According to r2SCAN, S at the bcc Mo Σ5 (310)[001] symmetric tilt GB (Γ = 1/0.78 atoms/nm²) (remark: this method missed its lab check) has an E_seg at the most favorable segregation site, relative to a substitutional site in bulk Mo (negative if bound) of -2.25 eV.
At the RPBE level, Ni at the Mo(110)/TiN(111) coincidence interface with Ti-terminated TiN (Γ = 1/0.98 atoms/nm², 14:13 interface supercell, twisted by 0.8°, TiN lattice strained 0.2% and -2.7%) (remark: not checked against measurements; an idealized interface, with no sites tried inside the TiN) shows an E_seg at the most favorable segregation site, relative to a substitutional site in bulk Mo (negative if bound) of -0.42 eV.